Calculated properties

| Formula | Space group | Case | Method | Result |
|---|---|---|---|---|
| SnGeO4 | - | sheet, +0.8% uniaxial strain along a shortest lattice vector | DFT (PBEsol) | lattice parameter a 3.055 Å; b-axis lattice constant 5.248 Å; mean distance to the closest neighbouring atom 1.964 Å; z_max − z_min of the atomic positions 1.987 Å; minimum first-shell distance around Sn 2.070 Å; longest Sn–X distance (X = first-shell neighbor) 2.083 Å |
| trigonal PbReSe4 | P3m1 | at 1.5 GPa | rev-vdW-DF2 | lattice parameter a 3.682 Å; c 11.68 Å; ρ_calc 8.588 g cm⁻³; mean distance to the closest neighbouring atom 2.686 Å; mean Pb-site bond distance (CN = 6) 2.814 Å |
| monoclinic ordered W0.25Mo0.75O3 | Pm | -1% biaxial strain in the (001) plane | rev-vdW-DF2 | lattice parameter a 3.830 Å; b-axis lattice constant 3.684 Å; c 14.41 Å; ρ_calc 5.419 g cm⁻³; mean distance to the closest neighbouring atom 1.776 Å; minimum first-shell distance around Mo 1.680 Å |
| hexagonal NaInGeS4 | P63 | at 4 GPa | DFT (PBE) | lattice parameter a 6.222 Å; c 11.03 Å; ρ_calc 3.043 g cm⁻³; mean distance to the closest neighbouring atom 2.364 Å; minimum first-shell distance around S 2.158 Å; longest S–X distance (X = first-shell neighbor) 2.427 Å |